When a substitutional chlorine impurity at the oxygen site (Cl_O) in spinel magnesium orthogermanate (in the growth that favours it most) is calculated with r2SCAN with HSE06 band edges, the energy of defect formation with the Fermi level at the gap centre is 2.05 eV. When a Ti4Ge3Si(001) slab [P2_1/m, #11] (terminated by Ge over Ti) is calculated with r2SCAN, the WF is 4.8 eV. When a vacancy–hydrogen defect pair (V_F–H_i) in calcium difluoride [Fm-3m, #225] is calculated with PBE0 (remark: the atom fills the vacancy), the E(0/2+) - E_VBM is 5.17 eV. We ran r2SCAN with HSE06 band edges on a substitutional lithium impurity at the magnesium site (Li_Mg) in magnesium germanium diarsenide [I-42d, #122] (in the growth that favours it most) and found that its defect formation energy ΔHD,q (q = 0, EF = EV) is 1.23 eV and its defect formation energy ΔHD,q (q = -1, EF = EV) is 1.26 eV. When a Ba2Ni2ClF7(010) slab [P2_1/m, #11] (terminated by half a layer of F over Ba2Ni2ClF, from the bulk band edges) is calculated with r2SCAN+U, the electron affinity χ is 2.8 eV. We ran HSE06 on an AgZn2GaSe4(001) slab [I-42m, #121] (terminated by half a layer of Zn over 2 Se, from the bulk band edges) and found that its electron affinity χ is 4.0 eV. We ran r2SCAN with HSE06 band edges on an yttrium-on-germanium antisite (Y_Ge) in pyrochlore yttrium digermanate (remark: further charges may be stable) and found that its zero-phonon line energy E_ZPL for capture of an electron by the defect with charge 0 is 3.91 eV, its Franck–Condon relaxation energy on electron trapping by the 0 charge state is 1.21 eV, its average phonon energy ⟨ħω⟩ for electron trapping at a defect of charge 0 is 64 meV, its lower bound on the electron–phonon coupling strength (Huang–Rhys S) for electron capture at defect charge 0 is 18.9, its classical ΔEb for nonradiative electron capture at charge 0 is 1.50 eV and its photoluminescence peak energy for radiative recombination of a conduction-band electron with the defect in charge state 0 is 2.70 eV. We ran r2SCAN on a neutral silicon monovacancy (v_Si) in hexagonal pentavanadium trisilicide (Si-rich) and found that its formation energy before relaxation is 4.10 eV and its change in net magnetic moment is -2.1 μB. We ran r2SCAN+U on a Gd4Mo4O11(010) slab [Pbam, #55] (terminated by Gd over Gd and 4 O) and found that its sphere-integrated magnetic moment of the topmost gadolinium atoms is 6.74 μB and its sphere-integrated magnetic moment of the topmost molybdenum atoms is 1.27 μB. When strontium titanium trioxide [R-3c, #167] is calculated with r2SCAN, the energy above the hull (EAH) is 0.0 meV atom⁻¹, the cohesive energy (E_coh) is 6.45 eV per atom and the calculated density is 5.11 g/cm^3. In the lab, SrTiO3 (Pm-3m) shows a density of 5.123 g/cm³ (298 K). We ran r2SCAN on a NaTi5Se8(100) slab [C2/m, #12] (terminated by Se over Ti) and found that its E_surf is 0.7 J m⁻². When a lanthanum–hydrogen defect pair (La_Zr–H_i) in zircon (ZrSiO4) is calculated with r2SCAN, the complex binding energy (La_Zr^{-} + H_i^{+} ⇌ (La_Zr–H_i)^{0}, positive = bound) is 0.48 eV and the complex binding energy (La_Zr^{-} + H_i^{-} ⇌ (La_Zr–H_i)^{2-}, positive = bound) is -0.02 eV. When Cl on O's site in LaTaO4 [Cmc21] (site 4a at 0 0.09 0.58) is calculated with r2SCAN with HSE06 band edges (remark: further charges may be stable; The perfect crystal gains by a distortion that a defect or a carrier set off in another calculation, so it is probably unstable at 0 K, and these numbers are for the undistorted form), the zero-phonon line (ZPL) for hole capture at q = 0 is 4.59 eV, the dFC (hole capture, initial charge state 0) is 0.76 eV, the mean energy of the phonons coupled to hole capture by a centre of charge 0 is 75 meV, the lower limit on the Huang–Rhys factor for hole capture by a center of charge 0 is 10.1, the classical NMP hole-capture barrier (initial charge state 0) is 4.81 eV and the emission maximum assuming radiative hole capture by a center of charge 0 is 3.83 eV. When a tellurium-on-sulfur antisite (Te_S) in tetradymite Bi2Te2S (in the growth that favours it most) is calculated with r2SCAN+rVV10 with HSE06 band edges, the defect formation energy ΔHD,q (q = 0, EF = EV) is 0.30 eV. When a RbScCr2O8(10-10) slab [P-3m1, #164] (terminated by O (out of CrO2) over CrO (out of CrO2) and 2 O, from the bulk band edges) is calculated with HSE06, the electron affinity χ is 6.1 eV. When the selenium self-interstitial (Se_i) in Ga2TeSe2 [I4_1md, #109] is calculated with HSE06, the E(0/+) - E_VBM is 0.21 eV, the E_CBM - E(0/+) is 2.31 eV, the E(2-/0) - E_VBM is 2.24 eV and the E_CBM - E(2-/0) is 0.29 eV. We ran r2SCAN on a Cs2H2SiP4O14(001) slab [P-1, #2] (terminated by O over Cs) and found that its change in distance of the outermost O atoms from the slab midplane on relaxation is 0.03 angstrom. When a neutral selenium monovacancy (V_Se) in Ag3NSeO3 [R3c, #161] (Se-rich) is calculated with r2SCAN, the energy of formation is 1.1 eV. When Sr vacancy in antiperovskite Sr3SnO [Pm-3m] is calculated with HSE06, the E(-/0) - E_VBM is 0.00 eV, the E_CBM - E(-/0) is 0.16 eV, the E(2-/-) - E_VBM is 0.00 eV and the E_CBM - E(2-/-) is 0.16 eV. When Mn on Ga's site next to O on N's site in wurtzite GaN [P63mc] is calculated with HSE06, the M_tot (q = +2) is 3 μB, the M_tot (q = +1) is 4 μB and the M_tot (q = 0) is 5 μB. We ran r2SCAN on a neutral aluminum monovacancy (V_Al) in 413 MAX phase AlTi4N3 (Al-rich) and found that its formation energy before relaxation is 3.49 eV and its change in net magnetic moment is 0.0 μB. When a substitutional calcium impurity at the yttrium site (Ca_Y) in β-yttrium(III) fluoride is calculated with HSE06 (remark: further charges may be stable), the zero-phonon line energy E_ZPL for capture of an electron by the defect with charge 0 is 9.21 eV, the Franck–Condon relaxation energy on electron trapping by the 0 charge state is 2.98 eV, the average phonon energy ⟨ħω⟩ for electron trapping at a defect of charge 0 is 58 meV, the lower bound on the electron–phonon coupling strength (Huang–Rhys S) for electron capture at defect charge 0 is 51.8, the classical ΔEb for nonradiative electron capture at charge 0 is 3.25 eV and the photoluminescence peak energy for radiative recombination of a conduction-band electron with the defect in charge state 0 is 6.23 eV. We ran RPA+ on HSE06's orbitals on interstitial potassium (K_i) diffusion in aluminum(III) oxide (corundum, 1+ charge state) (remark: this method missed its lab check) and found that its migration energy within the (0 0 1) plane is 2.74 eV. We ran r2SCAN+rVV10 with HSE06 band edges on a substitutional lithium impurity at the calcium site (Li_Ca) in Ca3In2As4 [Pnnm, #58] (site 2a at 0 0 0) and found that its E(-/0) - E_VBM is 0.01 eV and its E_CBM - E(-/0) is 0.86 eV. We ran r2SCAN+rVV10 on chalcopyrite CuGaTe2 [I-42d] and found that its calculated bandgap energy is 0.8 eV. In the lab, CuGaTe2 (I-42d) shows a band gap of 1.23 eV (chalcopyrite). When a Mg3TeSe2(010) slab [Cc, #9] (terminated by MgTeSe over Mg, from the bulk band edges) is calculated with HSE06, the E_vac − E_VBM is 6.6 eV. We ran r2SCAN on Ga on Mg's site next to N on O's site in MgO [Fm-3m] (remark: Ga_Mg–N_O(+4) may not be converged) and found that its metastable E(3+/4+) - E_VBM is -0.58 eV. When an iridium substitutional (Ir_Si) in elemental silicon-I is calculated with r2SCAN with HSE06 band edges, the E(0/+) - E_VBM is 0.54 eV, the E_CBM - E(0/+) is 0.60 eV, the E(-/0) - E_VBM is 0.95 eV and the E_CBM - E(-/0) is 0.20 eV. Measurements on Si (Fd-3m) find a defect level below the conduction band of 0.62 eV (for Ir, donor, substitutional, DLTS) and a defect level below the conduction band of 0.24 eV (for Ir, acceptor, substitutional, DLTS). When a Sr3Zn3Al(20-1) slab [C2/m, #12] (terminated by Sr over 2 Sr) is calculated with r2SCAN, the change in distance of the outermost Sr atoms from the slab midplane on relaxation is 0.00 angstrom. When a BaSi6ON8(101) slab [Imm2, #44] (terminated by half a layer of Ba over 2 N) is calculated with r2SCAN, the mean specific surface energy is 2.06 J m⁻² and the average isotropic surface stress (positive = tensile) is 0.1 N/m. When a K2NiF4-type dibarium stannate(100) slab (terminated by Ba2SnO4 over Ba2SnO4, from the bulk band edges) is calculated with r2SCAN, the electron affinity χ is 1.2 eV. When a hexagonal Sc3In(10-11) slab (terminated by 2 Sc over ScIn) is calculated with r2SCAN, the tensile surface stress τ averaged over in-plane directions is 1.2 N/m.